Calculated properties

rev-vdW-DF2//r²SCAN+rVV10 predicts that the reaction [C8H18O3P]H* + Ru(EtCp)2 → [C8H18O3P]Ru(EtCp)* + EtCpH (Ru(EtCp)2 = bis(ethylcyclopentadienyl)ruthenium) at a full inhibitor layer of octylphosphonic acid (bound by OctPO3H2 → PC8H18O3* + ½ H2; 5.7 per nm²), less one molecule per cell, on clean (0001) surface of ruthenium (surface cell area 1.57 nm²) (remark: not checked against measurements; a higher saddle may lie on the way; an inhibitor lifts off the surface, over an unknown barrier; an unconfirmed saddle; the reference layer relaxed to a lower form) has a transition-state level, with the zero of energy at the separated reactants of 2.82 eV and an activation energy Ea referenced to the adsorbed state of 3.43 eV.

transition-state theory on HSE06-D3(BJ)//r²SCAN+rVV10 gives the reaction Ru(dmbd)(CO)2* + H2 → Ru(dmbd)(CO)(H2)* + CO on a-HfO2 (OH coverage 6.7 nm⁻²) after Ru(dmbd)(CO)3(g) → Ru(dmbd)(CO)2(ads) + CO(g) (1.19 nm² surface unit cell, gas-phase pressure of 10 Pa) (remark: not checked against measurements; one patch of a glass that a learned potential made; the ligand could probably leave far faster unaided; the precursor's own reaction is doubtful; with estimated vibrations) a log10 of the first-order rate constant for reaction of the adsorbed species, in s⁻¹, at 250 °C of -3.8.

r²SCAN+rVV10 predicts that tricarbonyl(1,3-cyclohexadiene)ruthenium adsorbed on a full inhibitor layer of ethanol (bound by EtOH → C2H5O* + ½ H2; 6.7 per nm²), less one molecule per cell, on bare TiN(100) (1.78 nm² cell) (remark: not checked against measurements) has a non-dissociative adsorption energy (negative if bound) of -0.71 eV.

r²SCAN+rVV10 predicts that H2 adsorbed on amorphous MoO3 with 4.1 OH per nm² (a model of molybdenum's native oxide), carrying the product of Mo(cht)(CO)3 → Mo(cht)(CO)2* + CO (surface cell area 1.46 nm²) (remark: one patch of a glass that a learned potential made; the precursor's own reaction is doubtful; the reference surface relaxed to a lower form) has an adsorption-induced change in cell dipole moment, positive with the positive end outward of 0.01 e Å, an adsorption-energy ZPE correction of 0.05 eV and a molar entropy of adsorption (harmonic) at 250 °C and 1 bar of -73 J/(mol K).

transition-state theory on r²SCAN+rVV10 gives the reaction MoO2Cl2 → MoOCl2* + O* at a full inhibitor layer of 1-octanethiol (bound by OctSH → C8H17S* + ½ H2; 5.9 per nm²), less one molecule per cell, on clean (110) surface of molybdenum (1.54 nm² surface unit cell, gas-phase pressure of 10 Pa) (remark: not checked against measurements; from a constrained structure, not a true saddle; the inhibitors move aside, over an unknown barrier; the reference layer relaxed to a lower form; the top may be a constrained point on the way into the layer; with estimated vibrations) a log10 of the frequency factor for reaction of the adsorbed molecule in s⁻¹ at 400 °C of 12.2 and a log10 of the first-order rate constant for reaction of the adsorbed species, in s⁻¹, at 400 °C of 6.6.

r²SCAN+rVV10 gives the reaction O-H* + Ru(PhEt)(Et-chd) → O-Ru(Et-chd)(PhEt·H)* (Ru(PhEt)(Et-chd) = (1-ethyl-1,4-cyclohexadiene)(ethylbenzene)ruthenium) on amorphous Si2N2O (1.7 NH2/nm², 3.4 OH/nm², 3.4 NH/nm²) (surface cell area 1.18 nm²) (remark: this method missed its lab check on barriers; a higher saddle may lie on the way; a lower path may exist; an unconfirmed saddle; crowded by its periodic images; its edge-sharing tetrahedra may be unusually reactive; one patch of a glass that a learned potential made; the slab has a lower form) an activation energy Ea referenced to the adsorbed state of 1.52 eV and a transition-state level, with the zero of energy at the separated reactants of 0.53 eV.

transition-state theory on HSE06-D3(BJ)//r²SCAN+rVV10 predicts that the reaction [C6H5O]* + HfCl4 → Cl* + [C6H5O]HfCl3 at a full inhibitor layer of phenol (bound by phenol + OH* → C6H5O* + H2O; 4.1 per nm²) on amorphous SiO2 surface with an OH density of 4.1 nm⁻² (1.45 nm² surface unit cell, gas-phase pressure of 10 Pa) (remark: not checked against measurements; one patch of a glass that a learned potential made; the slab has a lower form; with estimated vibrations) has an Arrhenius activation energy referenced to the adsorbed state at 250 °C of 2.45 eV, a log10 of the first-order rate constant for reaction of the adsorbed species, in s⁻¹, at 250 °C of -12.0, a log10 of the reverse rate constant in s⁻¹ at 250 °C of -5.1, a log10[k_des(product) (s⁻¹)] at 250 °C of 12.4 and a log10 of the reaction probability at 250 °C of -23.0.

transition-state theory on rev-vdW-DF2//r²SCAN+rVV10 gives the reaction C4H9S* → C4H8 + SH* at a full inhibitor layer of butanethiol (bound by BuSH → C4H9S* + ½ H2; 6.1 per nm²) on clean (110) surface of tungsten (surface cell area 1.48 nm²) (remark: r2SCAN+rVV10 missed its lab check on layers' densities and losses; with estimated vibrations) a log10 of the first-order rate constant of the forward reaction in s⁻¹ at 250 °C of -3.0.

optB88-vdW//r²SCAN+rVV10 gives the reaction O-H* + Ru(C6H6)(chd) → O-Ru(C6H6)(chd·H)* (Ru(C6H6)(chd) = (benzene)(1,3-cyclohexadiene)ruthenium) on (0001) surface of β-Si3N4 with 6.0 OH and 6.0 NH groups per square nanometre (surface cell area 1.50 nm²) (remark: r2SCAN+rVV10 missed its lab check on barriers; a lower path may exist; the saddle may be that of another motion; the slab has a lower form) an activation energy Ea referenced to the adsorbed state of 0.73 eV and a transition-state level, with the zero of energy at the separated reactants of -0.13 eV.

rev-vdW-DF2//r²SCAN+rVV10 gives the reaction Ru(dmpd)* + H2 → RuH* + Hdmpd on hydroxylated monoclinic ZrO2(-111), with 4.5 bridging OH per nm², carrying the product of O-H* + Ru(dmpd)2 → O-Ru(dmpd)* + Hdmpd (surface cell area 1.33 nm²) (remark: not checked against measurements; includes a rearrangement of the surface; the precursor's own reaction is doubtful) an activation energy Ea referenced to the adsorbed state of 0.84 eV.

transition-state theory on ωB97M-V//r²SCAN+rVV10 gives the reaction O-H* + MoO2Cl2 → O-MoO2Cl* + HCl at a full inhibitor layer of butylsilane (bound by SiH3(nBu) + H* → SiC4H11* + H2; 2.7 per nm²), less one molecule per cell, on amorphous Al2O3 surface with an OH density of 7.2 nm⁻² (1.11 nm² surface unit cell, gas-phase pressure of 10 Pa) (remark: not checked against measurements; a higher saddle may lie on the way; an unconfirmed saddle; one patch of a glass that a learned potential made; the separated products may be too high; the slab has a lower form; with estimated vibrations) a log10 of the net rate per site in s⁻¹ at 250 °C, ignoring competing reactions of 2.1, a log10 of the net rate per site in s⁻¹ at 400 °C, ignoring competing reactions of 1.4 and a log10 of the net rate per site in s⁻¹ at 550 °C, ignoring competing reactions of 0.9.

r²SCAN+rVV10 predicts that H2 adsorbed on AlN(0001), with NH2 on three in four of the top Al atoms and NH3 on the rest, carrying the product of Mo(MeCp)(CO)2(NO) → Mo(MeCp)(CO)(NO)* + CO (1.00 nm² cell) (remark: not checked against measurements; the polar slab has an unscreened field) has a non-dissociative adsorption energy (negative if bound) of -0.10 eV.